Calculated properties

With r²SCAN, we obtain for alpha-PbO2-type tin dioxide an electron effective mass for density of states calculations of 0.21 m0, an effective density of states in the conduction band at room temperature of 2.4e+18 cm^-3, an energy separation to the next conduction band of 4.73 eV, an effective hole mass of 4.2 m0, a mh* (DOS) of 9.7 m0 and a valence band effective density of states Nv at room temperature of 7.5e+20 cm^-3.

With r2SCAN+rVV10, we obtain for Rb3YU2Se6 [C2/m] an electron effective mass for density of states calculations of 1.2 m0, an effective density of states in the conduction band at room temperature of 3.3e+19 cm^-3, an E(next same-spin CB) − E(lowest CB) of 0.00 eV, an effective hole mass of 26 m0, a mh* (DOS) of 13 m0 and a valence band effective density of states Nv at room temperature of 1.2e+21 cm^-3.

Calculations on orthorhombic silver indium selenide with r2SCAN+rVV10 yield an electron effective mass for density of states calculations of 0.072 m0, an effective density of states in the conduction band at room temperature of 4.9e+17 cm^-3, an energy separation to the next conduction band of 1.28 eV, an effective hole mass of 0.76 m0, a mh* (DOS) of 0.98 m0 and a valence band effective density of states Nv at room temperature of 2.4e+19 cm^-3.

With r2SCAN+rVV10, we obtain for Rb6US6 [R-3] an electron effective mass for density of states calculations of 30 m0, an effective density of states in the conduction band at room temperature of 4.1e+21 cm^-3, an energy separation to the next conduction band of 0.34 eV, an effective hole mass of 3.8 m0, a mh* (DOS) of 9.4 m0 and a valence band effective density of states Nv at room temperature of 7.3e+20 cm^-3.

With r2SCAN+rVV10, we obtain for Nd4N2Te3 [Pnma] an electron effective mass for density of states calculations of 1.4 m0, an effective density of states in the conduction band at room temperature of 4.3e+19 cm^-3, an energy separation to the next conduction band of 0.00 eV, an effective hole mass of 0.59 m0, a mh* (DOS) of 1.2 m0 and a valence band effective density of states Nv at room temperature of 3.2e+19 cm^-3.

With r2SCAN+rVV10, we obtain for Cs2MgNp2S6 [C2/m] an electron effective mass for density of states calculations of 9.0 m0, an effective density of states in the conduction band at room temperature of 6.7e+20 cm^-3, an E(next same-spin CB) − E(lowest CB) of 0.04 eV, an effective hole mass of 23 m0, a mh* (DOS) of 16 m0 and a valence band effective density of states Nv at room temperature of 1.5e+21 cm^-3.

With r2SCAN+U, we obtain for Li4MnV3(PO4)4 [Pm] an electron effective mass for density of states calculations of 0.45 m0, an effective density of states in the conduction band at room temperature of 7.7e+18 cm^-3, an E(next same-spin CB) − E(lowest CB) of 0.37 eV, a separation between the spin-up and spin-down conduction band minima of 0.03 eV, an effective hole mass of 14 m0 and a mh* (DOS) of 13 m0.

With r2SCAN+rVV10, we obtain for RbFeS2 [C2/c] an electron effective mass for density of states calculations of 5.3 m0, an effective density of states in the conduction band at room temperature of 3.1e+20 cm^-3, an E(next same-spin CB) − E(lowest CB) of 0.05 eV, an effective hole mass of 1.3 m0, a mh* (DOS) of 2.1 m0 and a valence band effective density of states Nv at room temperature of 7.6e+19 cm^-3.

With r2SCAN+rVV10, we obtain for C4H8N2O5 [Pnma] an electron effective mass for density of states calculations of 4.5 m0, an effective density of states in the conduction band at room temperature of 2.4e+20 cm^-3, an energy separation to the next conduction band of 0.03 eV, an effective hole mass of 11 m0, a mh* (DOS) of 20 m0 and a valence band effective density of states Nv at room temperature of 2.2e+21 cm^-3.

Calculations on Cs2MnI2Cl2 [C2/m] with r2SCAN+U+rVV10 yield an electron effective mass for density of states calculations of 2.5 m0, an effective density of states in the conduction band at room temperature of 9.8e+19 cm^-3, an E(next same-spin CB) − E(lowest CB) of 0.23 eV, an effective hole mass of 2.9 m0, a mh* (DOS) of 3.1 m0 and a valence band effective density of states Nv at room temperature of 1.4e+20 cm^-3.

Calculations on C22H24CdCl2N8O2S2 [P-1] with r2SCAN+rVV10 yield an electron effective mass for density of states calculations of 8.8 m0, an effective density of states in the conduction band at room temperature of 6.6e+20 cm^-3, an energy separation to the next conduction band of 0.02 eV, an effective hole mass of 12 m0, a mh* (DOS) of 12 m0 and a valence band effective density of states Nv at room temperature of 1.1e+21 cm^-3.

With r2SCAN+rVV10, we obtain for K2CeNpTe4 [P2/m] an electron effective mass for density of states calculations of 14 m0, an effective density of states in the conduction band at room temperature of 1.3e+21 cm^-3, an E(next same-spin CB) − E(lowest CB) of 0.00 eV, a mh* (DOS) of 25 m0, a valence band effective density of states Nv at room temperature of 3e+21 cm^-3 and an energy separation to the next valence band of the same spin of 0.25 eV.

Calculations on Ba8AuP5 [I-4] with r2SCAN+rVV10 yield an electron effective mass for density of states calculations of 4.6 m0, an effective density of states in the conduction band at room temperature of 2.5e+20 cm^-3, an energy separation to the next conduction band of 0.06 eV, an effective hole mass of 2.5 m0, a mh* (DOS) of 6.2 m0 and a valence band effective density of states Nv at room temperature of 3.9e+20 cm^-3.

Calculations on CrPaTaO6 [C2/c] with r2SCAN+U yield an electron effective mass for density of states calculations of 11 m0, an effective density of states in the conduction band at room temperature of 8.9e+20 cm^-3, an E(next same-spin CB) − E(lowest CB) of 0.00 eV, a separation between the spin-up and spin-down conduction band minima of 0.12 eV, an effective hole mass of 6.1 m0 and a mh* (DOS) of 6.2 m0.

Calculations on C15H12FN3O [P2_1] with r2SCAN+rVV10 yield an electron effective mass for density of states calculations of 6.7 m0, an effective density of states in the conduction band at room temperature of 4.4e+20 cm^-3, an energy separation to the next conduction band of 0.00 eV, an effective hole mass of 4.6 m0, a mh* (DOS) of 9.4 m0 and a valence band effective density of states Nv at room temperature of 7.3e+20 cm^-3.

Calculations on Lu2(SO4)3 [R-3c] with r²SCAN yield an electron effective mass for density of states calculations of 0.57 m0, an effective density of states in the conduction band at room temperature of 1.1e+19 cm^-3, an energy separation to the next conduction band of 0.37 eV, an effective hole mass of 11 m0, a mh* (DOS) of 9.5 m0 and a valence band effective density of states Nv at room temperature of 7.3e+20 cm^-3.

Calculations on Cu2MgSnTe4 [Pmn2_1] with r2SCAN+rVV10 yield an electron effective mass for density of states calculations of 0.68 m0, an effective density of states in the conduction band at room temperature of 1.4e+19 cm^-3, an energy separation to the next conduction band of 0.12 eV, an effective hole mass of 0.77 m0, a mh* (DOS) of 0.97 m0 and a valence band effective density of states Nv at room temperature of 2.4e+19 cm^-3.

With r2SCAN+rVV10, we obtain for CaGd2Te4 [P2/m] an electron effective mass for density of states calculations of 0.61 m0, an effective density of states in the conduction band at room temperature of 1.2e+19 cm^-3, an E(next same-spin CB) − E(lowest CB) of 0.10 eV, an effective hole mass of 0.71 m0, a mh* (DOS) of 0.99 m0 and a valence band effective density of states Nv at room temperature of 2.5e+19 cm^-3.

Calculations on fluorosulfuric acid [P2_12_12_1] with r2SCAN+rVV10 yield an electron effective mass for density of states calculations of 0.62 m0, an effective density of states in the conduction band at room temperature of 1.2e+19 cm^-3, an energy separation to the next conduction band of 1.28 eV, an effective hole mass of 5.4 m0, a mh* (DOS) of 15 m0 and a valence band effective density of states Nv at room temperature of 1.5e+21 cm^-3.

Calculations on ZnInAlSe4 [I-4] with r2SCAN+rVV10 yield an electron effective mass for density of states calculations of 0.19 m0, an effective density of states in the conduction band at room temperature of 2.1e+18 cm^-3, an energy separation to the next conduction band of 0.88 eV, an effective hole mass of 0.76 m0, a mh* (DOS) of 2.4 m0 and a valence band effective density of states Nv at room temperature of 9.1e+19 cm^-3.

With r2SCAN+rVV10, we obtain for Ba2Ti3S8 [C2/m] an electron effective mass for density of states calculations of 2.6 m0, an effective density of states in the conduction band at room temperature of 1e+20 cm^-3, an energy separation to the next conduction band of 0.26 eV, an effective hole mass of 0.86 m0, a mh* (DOS) of 2.2 m0 and a valence band effective density of states Nv at room temperature of 7.9e+19 cm^-3.

With r2SCAN+rVV10, we obtain for KCdRuCl6 [P312] an electron effective mass for density of states calculations of 6.6 m0, an effective density of states in the conduction band at room temperature of 4.3e+20 cm^-3, an E(next same-spin CB) − E(lowest CB) of 1.38 eV, an effective hole mass of 10 m0, a mh* (DOS) of 10 m0 and a valence band effective density of states Nv at room temperature of 8.3e+20 cm^-3.

Calculations on Cs3Ag2ScCl8 [P-3m1] with r2SCAN+rVV10 yield an electron effective mass for density of states calculations of 24 m0, an effective density of states in the conduction band at room temperature of 3e+21 cm^-3, an energy separation to the next conduction band of 0.00 eV, an effective hole mass of 9.6 m0, a mh* (DOS) of 16 m0 and a valence band effective density of states Nv at room temperature of 1.5e+21 cm^-3.

With r2SCAN+U+rVV10, we obtain for Sr2NiBr6 [P2_1/c] an electron effective mass for density of states calculations of 13 m0, an effective density of states in the conduction band at room temperature of 1.2e+21 cm^-3, an E(next same-spin CB) − E(lowest CB) of 0.04 eV, an effective hole mass of 8.3 m0, a mh* (DOS) of 12 m0 and a valence band effective density of states Nv at room temperature of 9.9e+20 cm^-3.